At the r²SCAN+U level, Fe6O5F7 in P1 shows a computed minimum direct energy gap of 1.28 eV.
At the DFT-HSE06 level, TaCrMnGa in F-43m shows a computed minimum direct energy gap of 0.70 eV.
At the DFT-HSE06 level, C5H7N3OS in P-1 shows a computed minimum direct energy gap of 5.09 eV and a computed band gap including spin-orbit coupling of 5.05 eV.
At the DFT-HSE06 level, BaGaB4O8(OH)·H2O in C2/c shows a computed minimum direct energy gap of 7.05 eV and a computed band gap including spin-orbit coupling of 7.03 eV.
At the DFT-HSE06 level, MnCaCl4 in P2/m shows a computed minimum direct energy gap of 5.14 eV.
At the DFT-HSE06 level, NdSmO2(O2) in Cm (remark: 4f levels left out) shows a computed minimum direct energy gap of 5.55 eV.
At the DFT-HSE06 level, Fe3TiV2P6O24 in P1 shows a computed minimum direct energy gap of 1.18 eV.
At the DFT-HSE06 level, CdSe in Pm-3n shows a computed minimum direct energy gap of 1.66 eV and a computed band gap including spin-orbit coupling of 1.58 eV. As measured, CdSe (P63mc) has a band gap of 1.8 eV (295 K). As measured, CdSe (α, P63mc) has a band gap of 1.74 eV (298 K).
According to DFT-HSE06, Mg2BaSb2 in P-3m1 has a computed minimum direct energy gap of 2.15 eV, a computed band gap including spin-orbit coupling of 1.14 eV and a computed minimum direct band gap with spin-orbit coupling of 1.92 eV.
At the DFT-HSE06 level, MnCo3O8 in P63mc shows a computed minimum direct energy gap of 2.51 eV.
According to DFT-HSE06, MnBiRbCl6 in P-31c has a computed minimum direct energy gap of 4.77 eV and a computed band gap including spin-orbit coupling of 3.75 eV.
According to r²SCAN+rVV10, Ga2InTlI8 in I-4m2 has a computed minimum direct energy gap of 2.15 eV and a computed band gap including spin-orbit coupling of 1.90 eV.